Simulation summary

compound	functional	remark	relative energy of substitutional Au, referenced to the most stable Au state there [eV]	relative energy of the substitutional Au–vacancy pair on Ir sites, referenced to the most stable Au state there [eV]
gold volume diffusion in crystalline fcc iridium	r²SCAN	this method missed its lab check	0.00	1.33